rhombohedral BaPd$_{8}$Sr$_{3}$ in #160 was studied in DFT (r2SCAN), where its interband ε2 (0.5 eV) equals 22, its interband ε2 (0.75 eV) equals 24, its interband ε2 (1 eV) equals 23, its interband ε2 (1.25 eV) equals 25, its interband ε2 (1.5 eV) equals 29 and its interband ε2 (2 eV) equals 24.
monoclinic As$_{2}$Ca$_{2}$Rh in #12 was studied in DFT (r2SCAN) (remark: metallic, and in good metals electrons carry most of the heat), where its bulk over shear modulus equals 1.68, its longitudinal sound speed equals 4.66 km/s, its transverse sound speed equals 2.68 km/s, its mean sound speed equals 2.98 km/s, its Debye temperature equals 319 K and its minimum lattice thermal conductivity equals 0.72 W/(m K).
Within r²SCAN+rVV10, tetragonal As$_{3}$In$_{4}$Se in #121 is found to have an interband ε2 (3 eV) of 8.4 and an interband ε2 (5 eV) of 9.9.
Within r²SCAN shifted to the HSE06 gap, Cd3O2 in Cc is found to have a calculated onset above band gap of 0.28 eV, an onset of direct absorption at 10 per μm of 1.74 eV and an efficiency of an ideal solar cell 0.5 μm thick by direct absorption of 23.6 %.
Within DFT (r2SCAN), YFe3CoB in P6/mmm is found to have a formation energy of -0.2 eV/atom.
orthorhombic CoFeIrNb in #47 was studied in DFT (r2SCAN), where its states at the Fermi level per eV per atom of its element (Nb 4d) equals 0.32, its states at the Fermi level per eV per atom of its element (Fe 3d) equals 0.78, its states at the Fermi level per eV per atom of its element (Co 3d) equals 0.90 and its states at the Fermi level per eV per atom of its element (Ir 5d) equals 0.32.
Within DFT (r2SCAN), tetragonal Au$_{2}$IrZn$_{5}$ in #139 is found to have an elastic constant (C11) of 210 GPa, an elastic constant (C12) of 107 GPa, an elastic constant (C13) of 134 GPa, an elastic constant (C33) of 171 GPa, an elastic constant (C44) of 70.0 GPa and an elastic constant (C66) of 35.7 GPa.
rhombohedral Br$_{6}$InNa$_{2}$Pu in #146 was studied in r²SCAN+rVV10, where its sizes of spin moments (with spin-orbit coupling, Pu) equals 4.64 μB and its net spin moment (with spin-orbit coupling) equals 4.86 μB per formula unit.
Within DFT (r2SCAN), monoclinic P$_{2}$Sc$_{6}$Se$_{3}$Sn in #12 is found to have a mean Bader basin volume (Sc) of 11.4 Å³, a mean Bader basin volume (Sn) of 34.0 Å³, a mean Bader basin volume (P) of 28.5 Å³ and a mean Bader basin volume (Se) of 30.0 Å³.
Within r²SCAN+U, monoclinic Ca$_{3}$Ni$_{2}$O$_{14}$Si$_{4}$ in #15 is found to have an electron mass (along c) of 6.1 m_e and an electron mass (along b) of 27 m_e.
Within DFT (r2SCAN), monoclinic LaNi$_{3}$Zn$_{9}$ in #12 is found to have a wavelength (dip in reflectance) of 580 nm and a reflectance (dip in reflectance) of 56 %.
Within r²SCAN+rVV10, monoclinic C$_{32}$H$_{24}$N$_{2}$O$_{2}$ in #5 is found to have a distance to the next valence band of 0.02 eV.
orthorhombic AsBa$_{2}$Bi in #63 was studied in r²SCAN+rVV10, where its shear modulus equals 15.2 GPa, its Young's modulus equals 39.5 GPa, its Poisson ratio equals 0.30, its density equals 6.23 g/cm³, its hydrostatic bulk modulus equals 31.9 GPa and its universal anisotropy index equals 0.38.
C17H11N3 in P-1 was studied in r²SCAN+rVV10, where its distance to the next valence band equals 0.01 eV.
tetragonal BrOPr in #129 was studied in DFT (r2SCAN), where its quadrupole coupling size (Br) equals 31.8 MHz and its highest NQR line (Br) equals 15.9 MHz.
Within DFT (r2SCAN), rhombohedral CuPd$_{2}$W in #160 is found to have a formation energy of 0.0 eV/atom.
tetragonal As$_{3}$Mg$_{5}$N$_{2}$Sr$_{2}$ in #139 was studied in DFT (r2SCAN), where its reflectance (450 nm) equals 29 %, its reflectance (550 nm) equals 21 %, its reflectance (633 nm) equals 15 % and its reflectance (650 nm) equals 15 %.
Within r²SCAN+rVV10, orthorhombic Ba$_{2}$MgSe$_{5}$Th in #36 is found to have a nearest neighbours (Mg–Se) of 2.51 Å, a nearest neighbours (Th–Se) of 2.89 Å and a nearest neighbours (Ba–Se) of 3.19 Å.
Hg2Mo2O7 in P2/c was studied in DFT (r2SCAN), where its mean electron effective mass equals 2.40 m_e.
Within DFT (r2SCAN), monoclinic AlAu$_{6}$Ti in #12 is found to have an electrons per atom (filled shells, Ti 3d) of 2.9, a band centre from the Fermi level (filled shells, Ti 3d) of -2.25 eV, an electrons per atom (filled shells, Au 5d) of 9.7, a band centre from the Fermi level (filled shells, Au 5d) of -5.11 eV, an electrons per atom (filled shells, Al 3p) of 2.6 and a band centre from the Fermi level (filled shells, Al 3p) of -4.40 eV.
Within r²SCAN+rVV10 shifted to the HSE06 gap, rhombohedral Ac$_{2}$I$_{2}$Si in #166 is found to have a refractive index at long wavelengths of 3.14, an electronic permittivity of 9.84, a refractive index at 589 nm of 2.32, a birefringence at long wavelengths of 0.661, a birefringence at 589 nm of 0.971 and an onset of direct absorption at 1 per μm of 0.83 eV.
Within DFT (r2SCAN), orthorhombic AgCaGe$_{2}$ in #62 is found to have a plasma frequency of 3.32 eV, a rms Fermi velocity of 5.93 ×10⁵ m/s, a resistivity times mean free path of 28.4 ×10⁻¹⁶ Ω m², a lowest plasma frequency of 2.03 eV, a highest plasma frequency of 4.43 eV and a resistivity times mean free path along best axis of 16.8 ×10⁻¹⁶ Ω m².
CoIn2GeO6 in R3 was studied in r²SCAN+U, where its gap slope with pressure equals 11.0 meV/GPa, its calculated gap slope with log volume equals -1.83 eV, its calculated least direct gap slope with log volume equals -1.83 eV, its log moment slope with log volume equals 0.00 and its hydrostatic bulk modulus equals 167 GPa.
Within r²SCAN+rVV10 shifted to the HSE06 gap, hexagonal Mo$_{3}$Se$_{4}$Te$_{2}$ in #187 is found to have a refractive index at 589 nm (across c) of 4.51 and a refractive index at 589 nm (along c) of 3.65.